When the (11-20) face of Au2Cu3InSn6 in R-3 (3.7 Å film) is calculated with HSE12s (remark: doubtful: it includes the strain energy of another functional's geometry), the E_surf is 0.5 J m-2. We ran PET-MAD-S 1.6 (machine-learned potential) on the (110) face of Ag4AuBa5 in P4/mmm (5.6 Å film) and found that its E_surf is 0.4 J m-2. When the (11-20) face of Ge2MgSrZn2 in P-3m1 (4.3 Å film) is calculated with r2SCAN+SOC (remark: doubtful: it includes the strain energy of another functional's geometry), the E_surf is 0.8 J m-2. When the (110) face of AgGaZn2 in P4/mmm (4.8 Å film) is calculated with r2SCAN+D4+SOC, the E_surf is 0.7 J m-2. We ran r²SCAN on the (10-10) face of Cu6La2Sr in P6/mmm (12.8 Å film) and found that its E_surf is 1.2 J m-2. We ran SOGGA on the (10-11) face of Ag2Pt3 in P-3m1 (9.4 Å film) (remark: doubtful: it includes the strain energy of another functional's geometry) and found that its E_surf is 1.9 J m-2. We ran rigid-ion Morse (force field) on the (100) surface of BaNiO2 in Cmcm (5.6 Å film) and found that its E_surf is 1.5 J m-2. We ran HSE on the (11-20) face of Hf2Mg3 in R-3m (6.3 Å film) (remark: doubtful: it includes the strain energy of another functional's geometry) and found that its E_surf is 1.3 J m-2. When the (10-10) surface of HfNiGe in P63mc (7.0 Å film) is calculated with BEEF-vdW (remark: doubtful: it includes the strain energy of another functional's geometry), the E_surf is 2.1 J m-2. We ran SevenNet-0 (machine-learned potential) on the (100) surface of BaAgBi in P4/nmm (12.4 Å film) and found that its E_surf is 0.3 J m-2. When the (010) face of HfN3VZr in Imm2 (4.4 Å film) is calculated with SevenNet-l3i5 (machine-learned potential), the E_surf is 1.2 J m-2. We ran GGA-PBEsol on the (110) face of AuY3Zn2 in P4/mmm (5.0 Å film) and found that its E_surf is 1.2 J m-2. When the (101) face of Co4Ti5W in P4/mmm (11.8 Å film) is calculated with vdW-DF (remark: doubtful: it includes the strain energy of another functional's geometry), the E_surf is 2.6 J m-2. When the (001) face of Lu2O5Ti in Cmcm (15.4 Å film) is calculated with vdW-DF (remark: doubtful: it includes the strain energy of another functional's geometry), the E_surf is 1.4 J m-2. When the (100) face of CaO2 (calcium peroxide) in Pna2_1 (14.0 Å film) is calculated with HSE, the E_surf is 1.2 J m-2. When the (11-20) face of La2NiPdSb2 in P-6m2 (6.7 Å film) is calculated with PET-OMat-S (machine-learned potential), the E_surf is 1.0 J m-2. We ran r²SCAN on the (100) face of Co2Ga2Sr in I4/mmm (4.1 Å film) and found that its E_surf is 1.0 J m-2. When the (100) surface of In4GaAs4Sb in I-4m2 (8.6 Å film) is calculated with LDA (remark: doubtful: it includes the strain energy of another functional's geometry), the E_surf is 0.6 J m-2. We ran MS-B86bl on the (101) face of MgN2Ta in I4_1/amd (7.7 Å film) (remark: doubtful: it includes the strain energy of another functional's geometry) and found that its E_surf is 2.0 J m-2. We ran PET-OMat-S (machine-learned potential) on the (010) face of CoHf6Pd2 in Amm2 (13.7 Å film) and found that its E_surf is 1.4 J m-2. When the (001) face of HT-GePtTi (3.7 Å film) is calculated with MACE-MPA-0 (machine-learned potential), the E_surf is 1.5 J m-2. We ran r2SCAN+D3(BJ) on the (110) face of Sr2Nb2O7 (strontium pyroniobate) in C2/m (11.2 Å film) and found that its E_surf is 0.7 J m-2. We ran PET-OMat-S (machine-learned potential) on the (010) surface of Rh5Sn in C2/m (5.8 Å film) and found that its E_surf is 1.9 J m-2. We ran TM on the (110) surface of Sc3BiTe2 in I4/mmm (8.8 Å film) (remark: doubtful: it includes the strain energy of another functional's geometry) and found that its E_surf is 0.5 J m-2. We ran r2SCAN+D3(BJ)-ATM on the (11-20) surface of Ga3N2P in P3m1 (5.1 Å film) and found that its E_surf is 1.1 J m-2. We ran mBEEF on the (110) face of AgPdZr in I4mm (7.4 Å film) (remark: doubtful: it includes the strain energy of another functional's geometry) and found that its E_surf is 1.3 J m-2. We ran r2SCAN+D3(BJ)-ATM on the (11-20) surface of Ga2BP3 in P3m1 (3.6 Å film) and found that its E_surf is 0.7 J m-2. We ran SG4 on the (010) surface of Sr2YSbO6 in P21/c (5.9 Å film) (remark: doubtful: it includes the strain energy of another functional's geometry) and found that its E_surf is 1.2 J m-2. When the (11-20) face of MgPbS3Sn in P3m1 (5.9 Å film) is calculated with PET-OMat-S (machine-learned potential), the E_surf is 0.5 J m-2. When the (11-20) face of Cs3F6Ga in R-3 (10.1 Å film) is calculated with GGA-PBEsol (remark: doubtful: the cells may differ in a second way, such as a distortion that only some of them made, so their differences needn't come from the stated change), the E_surf is 0.3 J m-2. When the (100) face of CuFeO3SSr2 in P4/nmm (9.6 Å film) is calculated with r²SCAN, the E_surf is 0.9 J m-2. When the (10-10) face of alpha-uranium(VI) oxide in P-3m1 (13.0 Å film) is calculated with r²SCAN, the E_surf is 0.7 J m-2.